Al8Mo3 (space group C2/m) (averaged over orientations, single crystal with fully diffuse surfaces) was studied in RPBE + a Boltzmann size-effect model (remark: not checked against measurements; its bulk resistivity comes from a calculation that missed its lab check; it has a gap in HSE06, so may be no metal), where its square-wire resistivity at 295 K and 5 nm linewidth equals 1370 μΩ cm, its square-wire resistivity at 295 K and 10 nm linewidth equals 850 μΩ cm, its square-wire resistivity at 295 K and 20 nm linewidth equals 571 μΩ cm and its square-wire resistivity at 295 K and 50 nm linewidth equals 386 μΩ cm.

CrB-type YSi ((101)-oriented single crystal, current direction [10-1], completely diffuse boundary scattering at the surfaces) was studied in r2SCAN + a Boltzmann size-effect model (remark: not checked against measurements; its bulk resistivity comes from a calculation that missed its lab check), where its square-wire resistivity at 295 K and 5 nm linewidth equals 122 μΩ cm, its square-wire resistivity at 295 K and 10 nm linewidth equals 84.4 μΩ cm and its square-wire resistivity at 295 K and 20 nm linewidth equals 64.8 μΩ cm.

D022 Al3V (D0_22 structure, (100) single crystal, in-plane transport perpendicular to [010], fully diffuse surface scattering (p = 0)) was studied in r2SCAN + a Boltzmann size-effect model (remark: not checked against measurements; its bulk resistivity comes from a calculation that missed its lab check), where its square-wire resistivity at 295 K and 5 nm linewidth equals 136 μΩ cm, its square-wire resistivity at 295 K and 10 nm linewidth equals 90.1 μΩ cm and its square-wire resistivity at 295 K and 20 nm linewidth equals 63.6 μΩ cm.

Within r2SCAN + a Boltzmann size-effect model, B19 MoPt ((001)-oriented single crystal, current direction [010], completely diffuse boundary scattering at the surfaces) (remark: not checked against measurements; its bulk resistivity comes from a calculation that missed its lab check) is found to have a square-wire resistivity at 295 K and 5 nm linewidth of 20.4 μΩ cm, a square-wire resistivity at 295 K and 10 nm linewidth of 17.3 μΩ cm and a square-wire resistivity at 295 K and 20 nm linewidth of 15.5 μΩ cm.

Within RPBE + a Boltzmann size-effect model, Cd3In (space group Pm-3m) (Fuchs–Sondheimer p = 0, no grain-boundary scattering, averaged over orientations) (remark: not checked against measurements; its bulk resistivity comes from a calculation that missed its lab check; the lattice has imaginary phonons at 295 K in one or more functionals) is found to have a square-wire resistivity at 295 K and 5 nm linewidth of 32.7 μΩ cm, a square-wire resistivity at 295 K and 10 nm linewidth of 23.1 μΩ cm, a square-wire resistivity at 295 K and 20 nm linewidth of 18.4 μΩ cm and a square-wire resistivity at 295 K and 50 nm linewidth of 15.8 μΩ cm.

Within RPBE + a Boltzmann size-effect model, NiAs-type CuSn (Fuchs–Sondheimer p = 0, no grain-boundary scattering, averaged over orientations) (remark: not checked against measurements; its bulk resistivity comes from a calculation that missed its lab check) is found to have a square-wire resistivity at 295 K and 5 nm linewidth of 25.4 μΩ cm, a square-wire resistivity at 295 K and 10 nm linewidth of 16.2 μΩ cm, a square-wire resistivity at 295 K and 20 nm linewidth of 11.5 μΩ cm and a square-wire resistivity at 295 K and 50 nm linewidth of 8.72 μΩ cm.

Within r2SCAN + a Boltzmann size-effect model, LuGe2 (space group Cmcm) ((001) top surface, current in that plane and perpendicular to [100], single crystal with fully diffuse surfaces) (remark: not checked against measurements; its bulk resistivity comes from a calculation that missed its lab check) is found to have a square-wire resistivity at 295 K and 5 nm linewidth of 99.1 μΩ cm, a square-wire resistivity at 295 K and 10 nm linewidth of 71.4 μΩ cm and a square-wire resistivity at 295 K and 20 nm linewidth of 58.0 μΩ cm.

Within r2SCAN + a Boltzmann size-effect model, D022 TaNi3 (monocrystalline with (110) top facet, current flow in the plane of that facet and normal to [1-11], zero surface specularity) (remark: not checked against measurements; its bulk resistivity comes from a calculation that missed its lab check) is found to have a square-wire resistivity at 295 K and 5 nm linewidth of 37.8 μΩ cm, a square-wire resistivity at 295 K and 10 nm linewidth of 23.6 μΩ cm and a square-wire resistivity at 295 K and 20 nm linewidth of 16.3 μΩ cm.